Computed values

AM05 predicts that tetragonal AgY$_{3}$O (P4/mbm) (remark: doubtful: it includes the strain energy of another functional's geometry) has a formation energy of -1.28 eV/atom.
DFT (r2SCAN) predicts that orthorhombic Ir$_{6}$TaHf$_{2}$Sc$_{3}$ (Cmmm) has a density of states within about 0.4 eV of the Fermi level of 0.604 states/eV per atom, a shear modulus (Hill average) of 78.66 GPa, a Young's modulus (Hill average) of 206.5 GPa, a Poisson's ratio (Hill average) of 0.313, a longitudinal speed of sound in a polycrystal of 4.384 km/s and a transverse speed of sound in a polycrystal of 2.289 km/s.
When CdGeAs2 (I-42d) is measured, the formation enthalpy is -64.8 kJ/mol, or -0.168 eV/atom. DFT-PBEsol gives chalcopyrite CdGeAs$_{2}$ a formation energy of -0.06 eV/atom.
DFT-PBEsol gives tetragonal ZnCuScMg (P4/nmm) a volume of 16.8 Å³/atom.
hybrid DFT (HSE06) gives monoclinic Ga$_{2}$AgS$_{3}$Br (Cm) a calculated band gap of 2.53 eV.
DFT-PBEsol predicts that orthorhombic AlPtRu (Cmcm) has a density of 12.74 g/cm³, a mean distance to the nearest neighbour of 2.629 Å, a lattice constant a of 3.674 Å, a lattice constant b of 11.81 Å, a lattice constant c of 3.881 Å and a mean distance from the Pt site to its 14 nearest neighbours of 2.855 Å.
WC predicts that orthorhombic Al$_{2}$In$_{3}$N$_{4}$As (Imm2) (ε$_{biax}$ = +0.8% in the (001) plane) has a density of states within about 0.2 eV of the Fermi level of 0.084 states/eV per atom.
DFT (r2SCAN) predicts that orthorhombic MgGaZn$_{2}$ (Pmma) (+1% [001] uniaxial strain) has a volume of 16.5 Å³/atom.
vdW-DF2 gives orthorhombic CuIrMoW (Pmm2) (-1% [010] uniaxial strain) a density of states within about 0.2 eV of the Fermi level of 0.676 states/eV per atom and a mean Fermi velocity of 4.221 10⁵ m/s.
DFT-PBEsol gives rhombohedral CoTi$_{3}$S$_{6}$ (R3) (R3 ordered phase, 55% dissimilar pairs) a volume of 16.6 Å³/atom.
PET-OMAD-S (machine-learned potential) predicts that rhombohedral Si$_{3}$Ge$_{6}$C (R3m) has an elastic constant C44 of 40.51 GPa, a Poisson's ratio (Hill average) of 0.265, a Vickers hardness (empirical estimate) of 6.785 GPa, a longitudinal speed of sound in a polycrystal of 5.586 km/s, a transverse speed of sound in a polycrystal of 3.157 km/s and an elastic Debye temperature of 387.8 K.
r2SCANh predicts that orthorhombic Sn$_{2}$PbSe$_{3}$ (Immm) (ε$_{biax}$ = +1.5% in the (001) plane) has an energy relative to the unstrained cell of 5.113 meV/atom and a mean in-plane stress, positive in tension of 1.814 GPa.